Computed values

Compound & Symmetry & System & Method & Remark & Result \\
\hline
tritin tetroxide (Sn₃O₄) & #14 & +1.5% uniaxial strain along [001], other dimensions held & LAK & - & average electron effective mass 0.55 m₀ \\
Li2HgGeS2Se2 & Fmm2 & -1% biaxial strain in the (001) plane & DFT-HSE06 & doubtful & m_h* (harmonic average over directions) 0.978 m₀ \\
K4Cu2PSb & Amm2 & - & DFT-PBEsol & doubtful & average electronic part of the relative permittivity 6.682; long-wavelength refractive index n_∞ averaged over polarisation directions 2.585 \\
In₄GaN₄Bi & #160 & - & DFT-r2SCAN & - & calculated bandgap 0.0 eV \\
cadmium bismuth oxide CdBi₂O₆ & #12 & - & DFT (LDA) & doubtful: it includes the strain energy of another functional's geometry & formation enthalpy -1.0 eV/atom \\
InGa₄P₃Sb₂ & #44 & - & MACE-MPA-0 (machine-learned potential) & - & G_Hill 29.25 GPa; Young's modulus (Voigt–Reuss–Hill average) 75.69 GPa; ν_VRH 0.294; theoretical Vickers hardness (H_v, empirical model) 4.417 GPa; polycrystalline longitudinal sound velocity 4.568 km/s; transverse sound velocity v_t of the polycrystalline aggregate 2.468 km/s \\
barium lanthanum silver sulfide BaLaAgS₃ & #63 & - & DFT-r2SCAN & - & atomic volume 26 Å3/atom \\
Ni₃CuSn₃ intermetallic & #8 & - & HSE12s & - & atomic volume 16 Å3/atom \\
MnPd2 & Cmcm & on the lattice of MnFe2 & PBEsol+DMFT & - & long-time d-shell moment in the paramagnet (maximum over sites) 2.326 μ_B; max. instantaneous d moment 2.854 μ_B \\
Cr4TiC5 & R-3m & - & DFT-PBEsol & - & formation enthalpy -0.1 eV/atom \\
titanium iridium germanide TiIrGe & #187 & - & DFT-r2SCAN & - & DOS near E_F (about ±0.2 eV) 0.655 states/eV per atom; mean carrier speed at the Fermi energy 4.318 10⁵ m/s; G_Hill 81.71 GPa; Young's modulus (Voigt–Reuss–Hill average) 216.9 GPa; energy difference ΔE with respect to the Pnma phase 30.02 meV/atom; ν_VRH 0.327 \\
C16H24I4CuN2 & C2 & - & HSE06+D3 & - & mean distance between the iodine site and the 3 closest atoms 2.686 angstrom \\
La₄Al₃ intermetallic & #148 & - & DFT-r2SCAN & - & C33 89.52 GPa; C44 15.03 GPa; ν_VRH 0.323; polycrystalline longitudinal sound velocity 3.659 km/s; transverse sound velocity v_t of the polycrystalline aggregate 1.873 km/s; Debye temperature from elastic constants 204.3 K \\
potassium iridium selenide KIrSe₂ & #164 & - & DFT-PBEsol & doubtful & average electronic part of the relative permittivity 10.36; long-wavelength refractive index n_∞ averaged over polarisation directions 3.219 \\
GaBN₂ & #156 & +1% biaxial strain in the (0001) plane & DFT-PBEsol & - & average electron effective mass 0.37 m₀ \\
Sc2Pt6B & Fm-3m & - & DFT (LDA) & without LO-TO splitting & top zone-centre optical mode 607 cm⁻¹ \\
strontium calcium fluoride SrCaF₄ & #63 & - & SOGGA & doubtful: it includes the strain energy of another functional's geometry & formation enthalpy -3.7 eV/atom \\
NbCoNO & P4/nmm & - & LDA (VWN) & - & DOS near E_F (about ±0.2 eV) 0.435 states/eV per atom \\
RuCoNi intermetallic & #156 & - & PBEsol+DMFT & - & long-time d-shell moment in the paramagnet (maximum over sites) 1.068 μ_B; max. instantaneous d moment 1.700 μ_B; quasiparticle mass enhancement factor m*/m_b 2.232 \\
AsOF & #4 & - & GW (G₀W₀@HSE06) & - & calculated bandgap 6.3 eV \\
C₁₆H₈Te₃ & #19 & - & rVV10 & - & formation enthalpy 0.1 eV/atom \\
lithium metaplumbate (Li₂PbO₃) & #36 & - & MACE-MPA-0 (machine-learned potential) & - & lowest q = 0 optical phonon frequency ν_opt (minus sign if imaginary) 75.67 cm⁻¹ \\
MgSbTe₂Cl & #12 & - & DFT-PBEsol & doubtful & average electronic part of the relative permittivity 10.55; long-wavelength refractive index n_∞ averaged over polarisation directions 3.248 \\
calcium scandium zirconium oxide Ca₃Sc₂ZrO₉ & #164 & - & TM & - & DOS near E_F (about ±0.4 eV) 0.727 states/eV per atom \\